Calculations on GaAl2N2P in Cm with PET-OMat-S (machine-learned potential) yield a lowest zone-center optical phonon frequency (negative if imaginary) of 162.3 cm^-1.
With PBEsol, we obtain for Sr$_2$Ag in I4/mcm, tetragonal a volume of 36.1 A^3/atom.
Calculations on HgGa$_4$P$_4$Te in R3m, rhombohedral with PET-OMat-S (machine-learned potential) yield a lowest zone-center optical phonon frequency (negative if imaginary) of 12.31 cm^-1.
Calculations on InAl$_2$B$_2$N$_5$ in Imm2, orthorhombic (-1.5% axial strain in the [001] direction) with PBEsol yield an energy difference ΔE with respect to the unstrained lattice of 2.153 meV atom⁻¹ and a σ$_{uniaxial}$ (tensile > 0) of -4.931 GPa.
Calculations on B4 magnesium selenide (+0.75% axial strain in the [11$\bar{2}$0] direction) with DD-PBE0 yield a computed min. direct gap of 4.041 eV. In experiments on unstrained MgSe (zinc blende, F-43m), the band gap is 4.05 eV (300 K).
With r2SCANh, we obtain for Ba$_4$Zr$_3$PbO$_{12}$ in Im$\bar{3}$m, cubic (-0.8% axial strain in the [111] direction) (remark: doubtful: the step to a band edge, which was taken from another method's bands, may not hold here) a computed band gap of 3.79 eV.
Calculations on BaMgSe2 in Pmmn with r2SCAN+SOC yield a volume of 28.9 A^3/atom.
Calculations on dolomite-type BaB$_2$SnO$_6$ with DSH yield a computed min. direct gap of 8.140 eV.
With rev-vdW-DF2, we obtain for stannane (SnH$_4$) in I$\bar{4}$3m, cubic a volume of 16.9 A^3/atom.
Calculations on LaLuNb$_2$O$_8$ in Cm, monoclinic (+1% equibiaxial strain in (001)) with r2SCAN yield an energy difference ΔE with respect to the unstrained lattice of 1.998 meV atom⁻¹ and a mean in-plane normal stress in the tension-positive convention of 2.397 GPa.
With HSE06, we obtain for ScGaN2 in P2/m (-2.4% biaxial strain in the (100) plane) a lattice parameter along the a axis of 5.404 angstrom, a b lattice parameter of 3.017 angstrom, a length of lattice vector c of 7.390 angstrom, a D$_{calc}$ of 5.903 g/cc, an average nearest-neighbor distance ⟨d$_{NN}$⟩ of 2.102 angstrom and a distance from gallium to the closest atom in its first coordination shell of 2.063 angstrom.
Calculations on Nb$_2$Ge$_3$ in I4/mmm, tetragonal (constrained to the W$_2$Ge$_3$ lattice) with HSE06 yield a computed band gap of 0.00 eV.
Calculations on ScPd$_4$InGa$_2$ in P4/mmm, tetragonal with r2SCAN yield a computed band gap of 0.00 eV.
Calculations on TaPt in P4/mmm, tetragonal with r2SCAN+SOC yield a volume of 16.1 A^3/atom.
With r2SCAN, we obtain for PtRh$_2$Cu in Cmmm, orthorhombic a DOS near E$_F$ (about ±0.2 eV) of 1.466 states/eV per atom and an average v$_F$ of 3.192 10⁵ m/s.
Calculations on PbMg3TeSSe2 in Cm, #8 with PBEsol yield a largest normal-mode wavenumber at the simulation cell's Brillouin-zone center of 321.6 cm^-1.